We ran GGA-PBEsol on Cd5ZnMgTe7 (Cm) and found that its V/N is 33.1 Å^3/atom.
We ran HSE06 hybrid DFT on SnPbSSe (R3m) and found that its calculated electronic band gap is 0.31 eV.
When CaZn2P2 (P-3m1) (+1.5% uniaxial strain along [11-20]) is calculated with optB88-vdW, the elastic strain energy is 1.812 meV atom⁻¹ and the axial stress under uniaxial loading (tensile positive) is 1.847 GPa.
We ran GGA-PBEsol on Ag3TiRh4 (P4/mmm) and found that its density of states N(E) averaged over approximately EF ± 0.2 eV is 1.307 states/eV per atom, its shear modulus (VRH average) is 66.90 GPa, its polycrystalline Young's modulus (Hill) is 179.8 GPa, its elastic constant C11 is 249.8 GPa, its elastic constant C12 is 167.3 GPa and its elastic constant C13 is 163.8 GPa.
We ran SevenNet-l3i5+D3(BJ) (machine-learned potential) on Lu2Se3 (P21/m) and found that its energy difference ΔE with respect to the R-3c phase is 37.38 meV atom⁻¹.
When Tl4H2SeSBr2 (Pm) is calculated with MACE-MPA-0 (machine-learned potential), the maximum zone-centre phonon frequency ω_max of the modelled cell is 2420 cm-1 and the enthalpy of mixing ΔH_mix from the P21/m end members Tl2HSBr and Tl2HSeBr is 0.719 meV atom⁻¹.
When HfZr2GeO8 (C2/m) is calculated with GGA-PBEsol, the calculated electronic band gap is 2.19 eV.
When Zn4BeSe3Te2 (Imm2) (-1.5% uniaxial strain along [010]) is calculated with GGA-PBEsol, the V/N is 23.2 Å^3/atom.
When Co2LuB2 (Fddd) is calculated with SevenNet-l3i5 (machine-learned potential) (remark: without LO-TO splitting), the highest Γ-point phonon frequency is 711 cm-1.
We ran HISS on HgNa2SiSe4 (I-42m) and found that its V/N is 27.9 Å^3/atom.
We ran GGA-PBEsol on ZnRbSb (P-6m2) (remark: doubtful) and found that its mean high-frequency relative permittivity is 14.59 and its isotropically averaged refractive index n(λ → ∞) is 3.819.
We ran r2SCAN+D3(BJ) on InBrCl2 (P1) and found that its formation enthalpy is -1.38 eV per atom.
When In2Al3As5 (I-4m2) is calculated with HSE06 hybrid DFT, the calculated electronic band gap is 1.73 eV.
We ran r2SCAN+SOC on Pt2B (P63/mmc) and found that its formation enthalpy is -0.16 eV per atom.
When AlB2-type ScB2 (P6/mmm) is calculated with GGA-PBEsol, the density of states N(E) averaged over approximately EF ± 0.2 eV is 0.307 states/eV per atom and the Fermi velocity averaged over the Fermi surface is 6.069 10⁵ m/s.
We ran rVV10 on In3BiSe6 (Pm) (on the lattice of BiSb3Se6) and found that its calculated lowest direct bandgap is 0.685 eV.
When Sn2PdAg5Mg4 (Cm) is calculated with PET-MAD-S 1.6 (machine-learned potential), the polycrystalline shear wave velocity is 1.749 km/s and the θD from the mean sound velocity is 222.5 K.
We ran r2SCAN meta-GGA on Cd4Mg2TeSSe4 (C2/m) (remark: without LO-TO splitting) and found that its highest Γ-point phonon frequency is 231 cm-1.
When InCoMn2 (F-43m) (-1.5% biaxial strain in the (111) plane) is calculated with HISS (remark: not the ground state; doubtful), the V/N is 17.2 Å^3/atom.
When AlP (P42/mnm) is calculated with BLYP, the formation enthalpy is -0.82 eV per atom. Experiment gives AlP (F-43m) a formation enthalpy of -39.8 kcal/mol, or -0.863 eV/atom (298 K).
When MgZn2O3 (I-4m2) (-1.5% biaxial strain in the (110) plane) is calculated with GGA-PBEsol, the wavenumber of the lowest-lying optical phonon at the Brillouin zone centre (negative if imaginary) is 116.8 cm-1, the isotropic average of the lattice thermal conductivity tensor at room temperature is 31.04 W m⁻¹ K⁻¹, the κL (⊥ c, 300 K) is 34.53 W m⁻¹ K⁻¹ and the orientation-averaged phonon thermal conductivity at room temperature for isotopically pure material is 33.51 W m⁻¹ K⁻¹.
We ran PET-OMAD-S (machine-learned potential) on CuBTe2 (I-42d) and found that its incompressibility is 78 GPa.
When AlZn2Ba (R-3m) is calculated with GGA-PBEsol, the θD from the mean sound velocity is 238.7 K.
When ZnRhIrSi (F-43m) is calculated with PET-MAD-S 1.6 (machine-learned potential) (remark: without LO-TO splitting), the highest Γ-point phonon frequency is 262 cm-1.
When SiC (Pnnm) is calculated with TASK, the calculated electronic band gap is 0.63 eV. As measured, SiC (phase not stated) has a band gap of 3.3 eV.
When SnMgCd (P4/nmm) is calculated with HSE06 hybrid DFT, the calculated electronic band gap is 0.00 eV.
We ran HSE03 on Al3PtRu2 (Cmmm) (at 1.5 GPa) and found that its wavenumber of the lowest-lying optical phonon at the Brillouin zone centre (negative if imaginary) is 113.7 cm-1.
We ran HSE06 hybrid DFT on Pt4VMnNb2 (Cmmm) and found that its wavenumber of the lowest-lying optical phonon at the Brillouin zone centre (negative if imaginary) is 94.51 cm-1.
We ran r2SCAN meta-GGA on PbCdSSe (R3m) and found that its hole conductivity effective mass (directional harmonic mean) is 0.509 m_e.
We ran SCAN+rVV10 on In2SeBrCl3 (Fmm2) and found that its hole conductivity effective mass (directional harmonic mean) is 0.431 m_e and its enthalpy of mixing ΔH_mix from the I4/mmm end members In2SeCl4 and In2SeBr4 is 1.266 meV atom⁻¹.
When KAsO3 (R-3) is calculated with r2SCAN meta-GGA, the wavenumber of the lowest-lying optical phonon at the Brillouin zone centre (negative if imaginary) is 143.8 cm-1, the isotropic average of the lattice thermal conductivity tensor at room temperature is 7.235 W m⁻¹ K⁻¹, the κL (⊥ c, 300 K) is 9.215 W m⁻¹ K⁻¹, the lattice thermal conductivity parallel to c (300 K) is 3.274 W m⁻¹ K⁻¹ and the orientation-averaged phonon thermal conductivity at room temperature for isotopically pure material is 7.256 W m⁻¹ K⁻¹.
We ran HISS on rutile OsO2 (+1.8% shear strain between [110] and [001]) and found that its density of states N(E) averaged over approximately EF ± 0.2 eV is 0.118 states/eV per atom.